Simulation summary

r²SCAN gives an ultrathin sheet of IrRuCl6 (uniaxial ε = +2% along the shortest lattice translation) an ionization potential of 6.2 eV.
HSE predicts that an ultrathin sheet of ordered Sn0.5Ge0.5Se (under an in-plane biaxial strain of +1.5%) has an ionization potential of 5.3 eV.